First-principles data

At the DFT (PBEsol) level, CrS [P6_3/mmc, #194] shows a net magnetization of 0.00 Bohr magnetons per atom.